Relaxed structures from a DFT study of these cases:
- B on Si's site with added H near the interface of SiO2 on Si(001)
- B on Si's site near the interface of SiO2 on Si(001)

They can include metastable forms and reference structures, such as a clean host or a free molecule. Learned potentials proposed many of the starting structures, and made any amorphous part.

A periodic cell (BH7O86Si165, charge -2), relaxed in r2SCAN:
259
Lattice="12.1738 0 0 0 12.1738 0 -0.3008 0.1299 29.8115" pbc="T T T"
O 5.975 6.069 0.076
Si 9.362 11.251 0.106
O 3.807 1.392 0.179
Si 2.454 8.947 0.404
Si 2.26 0.925 0.541
O 10.421 10.09 0.465
Si 4.489 5.557 0.637
Si 11.73 7.676 0.622
Si 7.118 10.573 0.626
Si 5.281 1.921 0.692
Si 11.909 3.904 0.728
Si 7.458 6.617 0.672
Si 9.558 3.288 0.875
O 9.891 0.32 0.979
Si 2.323 10.983 1.674
Si 3.522 7.343 1.82
Si 6.114 0.086 1.922
Si 1.126 2.437 1.948
Si 7.203 8.593 1.922
Si 10.914 9.429 1.915
Si 8.42 4.967 2.03
Si 12.111 5.867 1.969
Si 4.826 3.739 2.062
Si 9.667 1.402 2.199
Si 4.173 11.56 3.141
Si 1.766 6.643 3.249
Si 5.33 8.01 3.235
Si 0.517 10.415 3.155
Si 2.928 3.138 3.311
Si 9.044 9.093 3.319
Si 7.817 0.692 3.422
Si 11.584 1.786 3.439
Si 6.649 4.29 3.405
Si 10.26 5.552 3.377
Si 1.135 8.55 4.539
Si 3.557 1.221 4.564
Si 6.005 6.186 4.643
Si 4.762 9.805 4.63
Si 10.894 3.68 4.688
Si 2.377 4.92 4.718
Si 9.663 7.345 4.749
Si 8.449 10.964 4.661
Si -0.037 12.112 4.714
Si 7.219 2.485 4.783
Si 1.791 0.609 6.018
Si 5.35 1.832 6.022
Si 4.214 5.53 6.038
Si 11.534 7.971 6.017
Si 2.943 9.152 5.977
Si 6.606 10.367 6.012
Si 10.273 11.555 6.042
Si 9.08 3.074 6.075
Si 0.539 4.304 6.051
Si 7.817 6.735 6.061
Si 9.688 1.229 7.393
Si 1.164 2.454 7.37
Si 4.798 3.68 7.374
Si 8.452 4.904 7.412
Si -0.055 6.138 7.388
Si 3.589 7.354 7.376
Si 7.225 8.564 7.406
Si 10.895 9.755 7.419
Si 2.374 10.965 7.374
Si 6.009 12.197 7.376
Si 7.848 0.634 8.736
Si 11.512 1.856 8.746
Si 2.98 3.076 8.738
Si 1.77 6.727 8.744
Si 4.19 11.575 8.74
Si 6.624 4.27 8.754
Si 10.293 5.516 8.751
Si 5.415 7.932 8.764
Si 9.06 9.144 8.779
Si 0.548 10.392 8.758
Si -0.052 0.053 10.124
Si 3.587 1.246 10.098
Si 7.268 2.458 10.117
Si 10.92 3.692 10.114
Si 2.393 4.9 10.113
Si 6.025 6.091 10.139
Si 9.659 7.3 10.137
Si 1.14 8.545 10.098
Si 4.812 9.766 10.113
Si 8.464 11 10.113
Si 5.43 1.831 11.44
Si 2.975 9.14 11.437
Si 1.771 0.666 11.488
Si 9.092 3.095 11.481
Si 0.591 4.27 11.477
Si 4.201 5.491 11.511
Si 7.851 6.663 11.527
Si 11.496 7.915 11.462
Si 6.635 10.389 11.466
Si 10.287 11.631 11.473
Si 4.862 3.635 12.822
Si -0.023 6.089 12.818
Si 3.574 7.348 12.839
Si 7.218 8.541 12.792
Si 10.853 9.758 12.774
Si 2.363 10.964 12.763
Si 6.036 12.218 12.836
Si 9.723 1.304 12.854
Si 1.208 2.484 12.908
Si 8.503 4.855 12.951
Si 9.014 9.189 14.14
Si 0.527 10.324 14.081
Si 4.17 11.553 14.133
Si 7.866 0.736 14.189
Si 1.763 6.713 14.224
Si 5.402 7.978 14.174
Si 11.532 1.914 14.275
Si 3.114 2.997 14.254
Si 6.611 4.214 14.282
Si 10.416 5.471 14.258
Si -0.081 12.131 15.43
Si 2.626 4.931 15.514
Si 5.998 6.153 15.49
Si 9.746 7.386 15.451
Si 1.089 8.55 15.539
Si 8.4 11.053 15.472
Si 3.609 1.103 15.633
Si 4.802 9.785 15.56
Si 7.176 2.384 15.764
Si 11.01 3.703 15.764
H 1.407 4.246 16.155
Si 7.962 6.577 16.664
Si 1.791 0.09 16.806
Si 2.856 9.359 16.814
Si 6.455 10.933 16.797
Si 10.32 11.395 16.752
Si 8.914 3.546 16.898
Si 11.304 8.436 16.87
Si 5.55 1.054 17.011
Si 4.334 5.559 17.041
B 0.351 4.198 17.207
O 8.301 5.056 17.171
O 10.784 9.918 17.309
O 2.35 10.818 17.351
O 0.309 5.534 17.591
H 4.83 4.345 17.756
H 10.085 0.1 17.93
O 7.843 7.613 17.927
O 1.266 0.748 18.208
O 0.864 3.327 18.158
O 3.079 8.421 18.165
O 6.881 10.157 18.205
O 11.498 7.772 18.353
O 9.231 3.105 18.459
Si 4.147 7.297 18.655
Si 11.726 6.254 18.816
Si 7.028 8.668 18.823
Si 1.512 2.122 18.999
O 5.538 8.064 19.005
O 10.309 5.525 19.054
Si 4.539 1.407 19.172
O 3.13 2.272 19.184
Si 9.635 4.171 19.613
O 4.243 12.089 19.796
O 3.69 6.714 20.132
O 5.538 2.184 20.202
O 0.433 6.239 20.162
O 7.838 8.803 20.218
O 0.746 1.993 20.431
O 10.737 3.465 20.533
O 8.349 4.619 20.456
H 2.103 10.977 20.599
O 6.032 5.721 20.82
H 2.381 7.914 21.035
Si 3.423 11.415 21.041
O 10.54 0.907 21.116
O 7.935 1.468 21.053
O 8.694 11.155 21.123
Si 11.506 2.22 21.175
Si 4.667 6.368 21.397
Si 6.491 2.037 21.497
Si 7.227 4.917 21.546
Si 8.121 9.698 21.53
Si 9.066 0.462 21.628
Si 0.529 6.892 21.63
O 1.706 7.994 21.719
O 4.228 10.152 21.665
O 11.313 7.614 22.026
O 6.684 3.51 22.146
O 3.28 0.361 22.21
O 5.023 7.723 22.192
O 3.961 5.261 22.338
O 6.728 9.807 22.333
O 9.216 9.046 22.505
O 5.812 1.059 22.61
O 0.766 5.649 22.641
Si 5.223 9.28 22.578
O 11.757 2.64 22.723
O 7.745 5.835 22.779
O 8.995 0.559 23.247
Si 4.293 1.134 23.197
O 3.874 2.69 23.165
O 9.945 4.565 23.194
Si 10.4 8.22 23.199
Si 3.85 4.235 23.586
Si 10.977 3.505 23.848
Si 8.937 5.646 23.858
O 9.73 7.031 24.084
Si 1.054 5.296 24.181
O 11.301 9.125 24.203
O 4.958 9.443 24.178
O 2.431 4.485 24.305
O 11.272 0.237 24.444
Si 9.82 0.933 24.577
O 4.221 0.448 24.669
O -0.121 4.32 24.739
O 5.025 4.513 24.672
O 10.073 2.52 24.75
O 1.673 11.992 24.945
O 1.12 6.663 25.021
O 4.79 7.055 25.106
O 8.38 5.11 25.265
Si 5.417 8.511 25.43
O 7.043 8.495 25.573
Si 0.197 12.16 25.592
Si 3.062 12.27 25.748
Si 4.93 5.627 25.848
Si 11.166 9.369 25.812
O 9.04 0.429 25.872
O 9.57 9.42 26.049
O -0.265 10.747 26.276
Si 1.103 7.371 26.474
O 2.247 8.516 26.486
O 0.298 1.318 26.551
O 11.847 8.133 26.624
Si 8.06 9.255 26.595
O 2.89 1.39 26.712
Si 7.732 5.071 26.741
O 6.269 5.756 26.729
O 3.289 10.996 26.707
O 3.657 5.267 26.751
O 7.442 10.741 26.794
O 4.803 8.972 26.859
O 7.422 3.548 27.161
Si 3.308 9.473 27.248
Si 8.263 12.085 27.173
Si 1.543 1.925 27.453
O 1.746 3.547 27.593
O 1.365 6.201 27.579
O 7.256 1.032 27.731
Si 2.467 5.006 27.809
O 8.719 5.862 27.753
O 8.166 8.452 27.986
O 9.314 11.716 28.34
Si 7.266 2.511 28.39
Si 8.732 7.145 28.789
O 3.011 9.377 28.831
O 1.261 1.206 28.872
H -0.162 4.264 29.127
O 5.871 2.601 29.216
H 6.042 10.498 29.183
O 8.546 2.802 29.318
O 3.159 5.159 29.26
O 10.266 7.425 29.296
O 0.665 8.453 29.778

A periodic cell (BH7O86Si165, charge -1, net moment 1 μB), relaxed in r2SCAN:
259
Lattice="12.1738 0 0 0 12.1738 0 -0.3008 0.1299 29.8115" pbc="T T T"
O 0.968 8.335 0
O 5.972 6.079 0.1
Si 9.361 11.262 0.104
O 3.814 1.396 0.209
Si 2.465 8.957 0.402
Si 2.263 0.933 0.539
O 10.421 10.105 0.478
Si 4.484 5.559 0.64
Si 11.728 7.689 0.634
Si 7.117 10.576 0.627
Si 5.293 1.928 0.698
Si 11.909 3.919 0.733
Si 7.461 6.626 0.669
Si 9.56 3.295 0.894
O 9.873 0.322 1.003
Si 2.324 10.99 1.681
Si 3.519 7.348 1.825
Si 6.115 0.087 1.928
Si 7.205 8.598 1.931
Si 10.908 9.444 1.924
Si 1.116 2.441 1.95
Si 8.412 4.975 2.036
Si 12.099 5.879 1.984
Si 4.823 3.742 2.071
Si 9.66 1.404 2.219
Si 5.326 8.018 3.243
Si 0.515 10.426 3.168
Si 4.173 11.568 3.151
Si 2.919 3.148 3.318
Si 1.762 6.65 3.261
Si 9.04 9.102 3.333
Si 7.805 0.697 3.44
Si 6.641 4.292 3.414
Si 10.245 5.562 3.39
Si 11.58 1.79 3.452
Si 1.122 8.557 4.548
Si 3.542 1.228 4.569
Si 5.988 6.186 4.647
Si 4.749 9.81 4.636
Si 10.871 3.686 4.7
Si 2.358 4.926 4.724
Si 8.439 10.968 4.678
Si 12.122 12.118 4.73
Si 7.201 2.489 4.796
Si 9.647 7.351 4.765
Si 1.776 0.617 6.027
Si 5.326 1.842 6.031
Si 4.192 5.54 6.042
Si 11.518 7.978 6.025
Si 2.926 9.163 5.982
Si 6.59 10.374 6.022
Si 9.059 3.082 6.09
Si 0.516 4.314 6.054
Si 7.795 6.742 6.067
Si 10.257 11.565 6.058
Si 9.659 1.238 7.412
Si 1.136 2.463 7.379
Si 4.763 3.689 7.386
Si 8.422 4.913 7.428
Si 12.094 6.143 7.401
Si 3.558 7.359 7.391
Si 7.196 8.562 7.422
Si 10.873 9.761 7.427
Si 2.352 10.972 7.392
Si 5.976 12.199 7.392
Si 7.809 0.648 8.75
Si 11.486 1.869 8.756
Si 2.949 3.087 8.753
Si 6.581 4.286 8.763
Si 10.266 5.535 8.766
Si 1.744 6.73 8.765
Si 5.378 7.941 8.785
Si 9.036 9.146 8.781
Si 0.525 10.398 8.769
Si 4.163 11.575 8.767
Si -0.083 0.059 10.124
Si 3.552 1.253 10.107
Si 7.199 2.475 10.12
Si 10.889 3.704 10.123
Si 2.359 4.902 10.133
Si 1.116 8.554 10.112
Si 4.77 9.763 10.141
Si 8.425 10.998 10.107
Si 5.977 6.098 10.157
Si 9.637 7.319 10.16
Si 1.732 0.674 11.491
Si 5.37 1.856 11.479
Si 9.026 3.129 11.456
Si 0.555 4.285 11.503
Si 4.158 5.489 11.547
Si 7.814 6.683 11.529
Si 11.479 7.944 11.492
Si 2.936 9.124 11.478
Si 6.604 10.395 11.475
Si 10.245 11.638 11.457
Si 9.632 1.317 12.788
Si -0.044 6.114 12.847
Si 7.191 8.555 12.811
Si 10.84 9.806 12.797
Si 2.334 10.976 12.776
Si 5.994 12.22 12.842
Si 1.15 2.473 12.92
Si 4.761 3.634 12.902
Si 8.446 4.873 12.944
Si 3.513 7.326 12.898
Si 9.001 9.21 14.143
Si 0.518 10.385 14.128
Si 4.147 11.541 14.142
Si 7.824 0.749 14.171
Si 11.396 1.971 14.19
Si 10.367 5.477 14.232
Si 5.376 7.963 14.184
Si 6.569 4.223 14.292
Si 1.731 6.651 14.316
Si 2.986 3.02 14.355
Si 9.734 7.402 15.438
Si -0.08 0.098 15.473
Si 5.96 6.149 15.521
Si 8.409 11.085 15.467
Si 3.586 1.078 15.637
Si 1.083 8.573 15.554
Si 4.792 9.775 15.563
Si 11.092 3.767 15.731
Si 7.183 2.404 15.757
Si 2.321 4.813 15.753
H 0.654 1.431 16.021
Si 7.953 6.585 16.654
Si 6.458 10.933 16.792
Si 10.326 11.445 16.78
Si 8.977 3.568 16.852
Si 11.297 8.449 16.874
Si 2.863 9.329 16.858
Si 1.849 12.206 16.884
Si 5.547 1.062 17
Si 4.261 5.512 17.011
B 0.744 4.334 17.058
O 8.319 5.061 17.117
O 10.79 9.95 17.271
O 2.42 10.779 17.467
O 0.427 5.617 17.582
H 4.821 4.312 17.708
O 7.861 7.616 17.922
H 10.052 0.107 17.978
O 0.997 3.358 18.073
O 3.078 8.348 18.163
O 6.875 10.144 18.19
O 1.329 0.732 18.261
O 11.461 7.776 18.35
O 9.243 3.103 18.414
Si 4.159 7.23 18.65
Si 11.766 6.252 18.787
Si 7.024 8.656 18.819
Si 1.568 2.167 18.966
O 10.361 5.485 18.979
O 5.541 8.035 18.971
Si 4.583 1.407 19.185
O 3.188 2.275 19.196
Si 9.659 4.165 19.572
O 4.297 12.087 19.805
O 3.713 6.692 20.147
O 5.603 2.179 20.194
O 0.43 6.254 20.161
O 7.825 8.808 20.216
O 0.775 2.061 20.392
O 8.378 4.651 20.409
O 10.719 3.45 20.528
H 2.135 11.001 20.599
O 6.062 5.723 20.816
H 2.403 7.922 21.032
Si 3.459 11.422 21.044
O 10.596 0.894 21.11
O 7.989 1.464 21.051
O 8.733 11.147 21.113
Si 11.539 2.23 21.151
Si 4.702 6.366 21.404
Si 6.548 2.038 21.495
Si 7.272 4.926 21.522
Si 8.137 9.7 21.526
Si 9.118 0.452 21.618
Si 0.55 6.899 21.626
O 1.723 8.007 21.709
O 4.248 10.149 21.668
O 11.339 7.613 22.047
O 6.747 3.515 22.131
O 3.327 0.367 22.216
O 5.061 7.726 22.193
O 6.752 9.825 22.342
O 4.009 5.265 22.362
O 9.227 9.033 22.496
O 5.859 1.075 22.618
O 0.809 5.654 22.634
Si 5.249 9.284 22.579
O 11.788 2.648 22.703
O 7.784 5.841 22.762
O 9.034 0.544 23.239
Si 4.338 1.142 23.201
O 3.912 2.694 23.181
O 9.978 4.576 23.197
Si 10.413 8.223 23.203
Si 3.886 4.238 23.602
Si 11.012 3.508 23.832
Si 8.963 5.652 23.853
O 9.746 7.04 24.101
Si 1.086 5.298 24.173
O 11.304 9.14 24.211
O 4.979 9.444 24.182
O 2.468 4.498 24.32
O 11.3 0.234 24.448
Si 9.851 0.936 24.567
O 4.256 0.456 24.678
O 10.106 2.521 24.736
O -0.084 4.316 24.729
O 5.055 4.509 24.7
O 1.138 6.664 25.022
O 1.703 11.998 24.952
O 4.808 7.057 25.121
O 8.393 5.116 25.262
Si 5.433 8.516 25.434
O 7.061 8.502 25.588
Si 0.224 12.159 25.593
Si 3.092 12.28 25.749
Si 11.184 9.377 25.817
O 9.064 0.446 25.872
Si 4.952 5.632 25.862
O 9.59 9.432 26.078
O -0.239 10.75 26.286
Si 1.117 7.376 26.468
O 2.26 8.523 26.493
O 0.318 1.318 26.555
O 11.863 8.137 26.629
Si 8.075 9.27 26.602
O 2.914 1.397 26.723
Si 7.754 5.084 26.737
O 3.309 11.008 26.721
O 3.685 5.274 26.779
O 6.289 5.766 26.75
O 7.459 10.757 26.803
O 4.818 8.978 26.867
O 7.453 3.564 27.181
Si 3.323 9.481 27.246
Si 8.283 12.102 27.166
Si 1.561 1.931 27.447
O 1.756 3.553 27.604
O 1.381 6.211 27.585
O 7.276 1.045 27.74
Si 2.477 5.013 27.809
O 8.739 5.88 27.755
O 8.171 8.476 28.005
O 9.325 11.737 28.349
Si 7.285 2.522 28.396
Si 8.737 7.16 28.784
O 3.018 9.385 28.836
O 1.273 1.219 28.877
H -0.164 4.286 29.135
O 5.892 2.609 29.235
H 6.028 10.491 29.195
O 8.559 2.803 29.343
O 3.151 5.159 29.279
O 10.265 7.436 29.32

A periodic cell (BH7O86Si165, charge -1, net moment 1 μB), relaxed in r2SCAN:
259
Lattice="12.1738 0 0 0 12.1738 0 -0.3008 0.1299 29.8115" pbc="T T T"
O 0.974 8.33 -0.002
O 5.978 6.073 0.098
Si 9.365 11.256 0.106
O 3.82 1.391 0.211
Si 2.471 8.951 0.399
Si 2.268 0.928 0.539
O 10.423 10.096 0.478
Si 4.49 5.554 0.639
Si 11.734 7.683 0.632
Si 7.12 10.57 0.627
Si 5.299 1.922 0.698
Si 11.914 3.912 0.734
Si 7.467 6.622 0.666
Si 9.565 3.288 0.893
O 9.878 0.314 1.006
Si 2.329 10.984 1.679
Si 3.523 7.342 1.825
Si 6.12 0.081 1.928
Si 7.209 8.591 1.931
Si 10.912 9.437 1.923
Si 1.12 2.436 1.951
Si 8.416 4.97 2.034
Si 12.104 5.873 1.985
Si 4.828 3.737 2.07
Si 9.664 1.399 2.219
Si 5.33 8.011 3.243
Si 0.519 10.42 3.166
Si 4.177 11.561 3.15
Si 2.924 3.142 3.318
Si 1.767 6.644 3.262
Si 9.044 9.095 3.333
Si 7.809 0.691 3.44
Si 6.646 4.287 3.414
Si 10.249 5.557 3.391
Si 11.583 1.784 3.452
Si 1.124 8.551 4.548
Si 3.546 1.221 4.568
Si 5.991 6.18 4.649
Si 4.752 9.804 4.634
Si 10.875 3.68 4.7
Si 2.363 4.919 4.726
Si 8.442 10.961 4.677
Si 12.125 12.111 4.728
Si 7.205 2.484 4.796
Si 9.649 7.345 4.766
Si 1.778 0.61 6.025
Si 5.33 1.833 6.03
Si 4.197 5.531 6.047
Si 11.52 7.971 6.026
Si 2.929 9.157 5.981
Si 6.593 10.367 6.021
Si 9.063 3.076 6.09
Si 0.519 4.308 6.055
Si 7.796 6.737 6.07
Si 10.26 11.557 6.056
Si 9.662 1.229 7.41
Si 1.137 2.455 7.378
Si 4.768 3.677 7.389
Si 8.426 4.907 7.429
Si 12.097 6.137 7.403
Si 3.559 7.354 7.391
Si 7.195 8.558 7.425
Si 10.875 9.754 7.428
Si 2.353 10.966 7.39
Si 5.98 12.19 7.392
Si 7.813 0.637 8.749
Si 11.487 1.858 8.755
Si 2.95 3.077 8.752
Si 6.589 4.273 8.766
Si 10.268 5.529 8.768
Si 1.746 6.728 8.767
Si 5.375 7.937 8.788
Si 9.037 9.141 8.782
Si 0.526 10.392 8.769
Si 4.165 11.567 8.764
Si -0.084 0.05 10.127
Si 3.553 1.241 10.105
Si 7.211 2.46 10.126
Si 10.888 3.692 10.121
Si 2.361 4.896 10.128
Si 5.976 6.088 10.15
Si 1.113 8.552 10.117
Si 4.761 9.759 10.147
Si 8.428 10.99 10.111
Si 9.637 7.314 10.162
Si 1.734 0.66 11.491
Si 5.372 1.848 11.471
Si 9.04 3.105 11.471
Si 0.555 4.277 11.492
Si 4.158 5.486 11.54
Si 7.811 6.666 11.521
Si 11.477 7.942 11.499
Si 2.923 9.129 11.493
Si 6.601 10.386 11.472
Si 10.248 11.628 11.467
Si 9.667 1.301 12.818
Si -0.052 6.101 12.834
Si 7.177 8.535 12.796
Si 10.832 9.799 12.817
Si 2.302 10.974 12.807
Si 5.993 12.215 12.837
Si 1.168 2.469 12.904
Si 4.773 3.632 12.891
Si 8.447 4.859 12.94
Si 3.506 7.319 12.895
Si 8.976 9.184 14.132
Si 4.14 11.541 14.139
Si 7.826 0.739 14.168
Si 11.449 1.964 14.204
Si 10.364 5.463 14.224
Si 5.369 7.952 14.18
Si 0.485 10.375 14.174
Si 3 3.025 14.332
Si 6.572 4.214 14.291
Si 1.72 6.629 14.298
Si 9.71 7.372 15.419
Si 8.334 11.042 15.443
Si 5.951 6.137 15.519
Si 1.047 8.529 15.543
Si 3.597 1.093 15.622
Si 4.761 9.761 15.553
Si 11.982 0.193 15.671
Si 11.098 3.76 15.724
Si 2.322 4.805 15.736
Si 7.184 2.392 15.755
H 11.814 1.355 16.727
Si 7.941 6.564 16.652
Si 8.982 3.55 16.848
Si 2.824 9.307 16.82
Si 6.409 10.92 16.788
Si 10.2 11.352 16.806
Si 1.839 0.083 16.878
Si 11.265 8.389 16.867
Si 5.541 1.066 17.003
B 0.758 4.315 17.049
Si 4.245 5.519 17.006
O 8.317 5.042 17.115
O 10.704 9.863 17.265
O 2.34 10.773 17.344
O 0.451 5.593 17.587
H 4.801 4.326 17.718
O 7.855 7.603 17.915
H 9.877 12.119 18.037
O 1.034 3.335 18.054
O 3.07 8.379 18.162
O 6.863 10.136 18.177
O 1.475 0.733 18.322
O 11.459 7.736 18.347
O 9.237 3.079 18.41
Si 4.144 7.247 18.642
Si 11.775 6.218 18.787
Si 7.021 8.65 18.808
Si 1.622 2.192 18.996
O 10.374 5.445 18.965
O 5.536 8.032 18.964
Si 4.599 1.431 19.196
O 3.235 2.348 19.255
Si 9.655 4.138 19.567
O 4.29 12.108 19.8
O 3.711 6.697 20.14
O 5.655 2.168 20.191
O 0.431 6.226 20.166
O 7.826 8.808 20.203
O 0.795 2.084 20.401
O 8.378 4.647 20.398
O 10.705 3.424 20.534
H 2.143 11.004 20.605
O 6.063 5.719 20.812
H 2.405 7.901 21.026
Si 3.467 11.429 21.042
O 10.629 0.874 21.125
O 8.027 1.471 21.071
O 8.744 11.143 21.104
Si 11.553 2.224 21.158
Si 4.702 6.367 21.395
Si 6.579 2.036 21.505
Si 7.277 4.926 21.516
Si 8.145 9.696 21.514
Si 9.144 0.44 21.624
Si 0.552 6.884 21.626
O 1.722 7.995 21.701
O 4.264 10.155 21.655
O 11.341 7.599 22.045
O 6.762 3.517 22.138
O 3.345 0.367 22.222
O 5.063 7.727 22.183
O 6.762 9.82 22.335
O 4.008 5.269 22.356
O 9.236 9.027 22.482
O 5.879 1.073 22.622
O 0.812 5.644 22.638
Si 5.258 9.284 22.57
O 11.8 2.652 22.706
O 7.795 5.846 22.751
O 9.052 0.516 23.245
Si 4.358 1.143 23.204
O 3.931 2.695 23.176
O 9.986 4.577 23.199
Si 10.417 8.218 23.198
Si 3.893 4.239 23.595
Si 11.017 3.507 23.834
Si 8.967 5.653 23.849
O 9.747 7.042 24.102
Si 1.093 5.29 24.176
O 11.308 9.138 24.203
O 4.988 9.445 24.174
O 2.474 4.487 24.317
O 11.319 0.236 24.446
Si 9.865 0.928 24.568
O 4.272 0.461 24.683
O 10.107 2.516 24.729
O -0.08 4.312 24.737
O 5.061 4.514 24.694
O 1.153 6.658 25.022
O 1.719 11.999 24.952
O 4.814 7.061 25.116
O 8.392 5.115 25.255
Si 5.441 8.518 25.428
O 7.068 8.503 25.583
Si 0.24 12.157 25.591
Si 11.192 9.375 25.81
Si 3.107 12.282 25.752
O 9.085 0.439 25.877
Si 4.957 5.635 25.857
O 9.599 9.432 26.075
O -0.226 10.746 26.279
Si 1.126 7.374 26.466
O 2.268 8.524 26.49
O 0.33 1.315 26.555
O 11.871 8.134 26.622
Si 8.083 9.268 26.597
O 2.926 1.398 26.727
Si 7.756 5.083 26.732
O 6.293 5.768 26.747
O 3.32 11.009 26.724
O 3.69 5.275 26.774
O 7.468 10.755 26.801
O 4.826 8.98 26.861
O 7.454 3.564 27.18
Si 3.331 9.48 27.244
Si 8.293 12.099 27.166
Si 1.571 1.931 27.448
O 1.763 3.553 27.602
O 1.389 6.212 27.586
O 7.284 1.043 27.733
O 8.745 5.877 27.75
Si 2.484 5.013 27.807
O 8.179 8.472 28.001
Si 7.29 2.519 28.393
O 9.33 11.733 28.352
Si 8.743 7.156 28.78
O 3.026 9.379 28.834
O 1.28 1.22 28.878
H -0.159 4.28 29.136
O 5.898 2.602 29.235
H 6.032 10.486 29.195
O 8.566 2.799 29.34
O 3.16 5.155 29.276
O 10.271 7.43 29.317
